{"formula": "Cd2Sn2AsP3", "sg": "C2", "case": "As vacancy, in the growth that favours it most", "xc": "r2SCAN+rVV10 with HSE06 band edges", "remark": "further charges may be stable", "E_form (EF at midgap) [eV]": 1.37}
{"formula": "SmBO3", "sg": "P-1", "case": "Mg on Sm's site, site 2i at 0.06 0.35 0.27, in the growth that favours it most", "xc": "r2SCAN with HSE06 band edges", "remark": "further charges may be stable", "E_form (EF at midgap) [eV]": 0.08}
{"formula": "CuBSe2", "sg": "Pna21", "case": "native selenium interstitial, under the most favorable growth conditions for the defect", "xc": "r2SCAN with HSE06 band edges", "remark": "further charges may be stable", "E_form (EF at midgap) [eV]": 3.44}
{"formula": "Ca3Zn3Te2O12", "sg": "Ia-3d", "case": "interstitial H, in the growth that favours it most", "xc": "r2SCAN with HSE06 band edges", "E_form (EF at midgap) [eV]": 0.10}
{"formula": "Bi3Ga5O12", "sg": "Ia-3d", "case": "fluorine at the oxygen position, under the most favorable growth conditions for the defect", "xc": "r2SCAN with HSE06 band edges", "remark": "further charges may be stable", "E_form (EF at midgap) [eV]": 0.86}
{"formula": "Mg3HgSe4", "sg": "Pmn21", "case": "interstitial H, in the growth that favours it most", "xc": "r2SCAN+rVV10 with HSE06 band edges", "remark": "further charges may be stable", "E_form (EF at midgap) [eV]": 1.30}
{"formula": "BaRh2Si9", "sg": "C2/c", "case": "phosphorus at the silicon position, at (0, 0.75, 0.25), Wyckoff 4e, for the growth condition that minimizes the defect's E_f", "xc": "r2SCAN with HSE06 band edges", "remark": "further charges may be stable", "E_form (EF at midgap) [eV]": 0.66}
{"formula": "Mg2HgTe3", "sg": "Cc", "case": "lithium at the magnesium position, Wyckoff 4a (0.0, 0.25, 0.5), at the chemical potential limit that most favors the defect", "xc": "r2SCAN+rVV10 with HSE06 band edges", "remark": "further charges may be stable", "E_form (EF at midgap) [eV]": 0.25}